Simulation summary

- CuZrTa(100) surface (space group I4mm, no. 107), 8.6 Å thin film: PBE near-Fermi-level density of states (DOS, window half-width ≈ 0.2 eV) 1.008 states/eV per atom
- VScB2 (space group Pmn2_1, no. 31): PBEsol near-Fermi-level density of states (DOS, window half-width ≈ 0.2 eV) 0.661 states/eV per atom
- MoSi2-type PdTi2(100) surface, 4.6 Å thin film: PBEsol near-Fermi-level density of states (DOS, window half-width ≈ 0.2 eV) 1.650 states/eV per atom
- ordered Ta0.5Nb0.5As0.5P0.5(010) surface (space group Imm2, no. 44), 8.5 Å thin film: PBEsol near-Fermi-level density of states (DOS, window half-width ≈ 0.2 eV) 0.707 states/eV per atom
- MoIrO5 (space group Amm2, no. 38): PBEsol near-Fermi-level density of states (DOS, window half-width ≈ 0.2 eV) 0.261 states/eV per atom
- L12 Sn3La(111) surface, 5.6 Å thin film: PBE (remark: doubtful) near-Fermi-level density of states (DOS, window half-width ≈ 0.2 eV) 0.687 states/eV per atom
- Mn2InB2 (space group Cmmm), (100) surface, 8.6 Å film: rev-vdW-DF2 (remark: doubtful) near-Fermi-level density of states (DOS, window half-width ≈ 0.2 eV) 1.009 states/eV per atom
- L10 PtPd(101) surface, 4.6 Å thin film: PBEsol near-Fermi-level density of states (DOS, window half-width ≈ 0.2 eV) 2.152 states/eV per atom
- Ca2CuO3 (space group Immm): LDA near-Fermi-level density of states (DOS, window half-width ≈ 0.2 eV) 0.113 states/eV per atom
- RhRu(11-20) surface (space group R-3m, no. 166), 8.1 Å thin film: r2SCAN near-Fermi-level density of states (DOS, window half-width ≈ 0.2 eV) 1.429 states/eV per atom
- Cu2Co3(001) surface (space group C2/m, no. 12), 3.9 Å thin film: PBE near-Fermi-level density of states (DOS, window half-width ≈ 0.2 eV) 1.138 states/eV per atom, electron spin polarization in an energy window around E_F -70.83 %, maximum atom-resolved spin moment 1.734 μB
- Ta, slab model of the (111) surface, ~13 Å thick: r2SCAN near-Fermi-level density of states (DOS, window half-width ≈ 0.2 eV) 1.247 states/eV per atom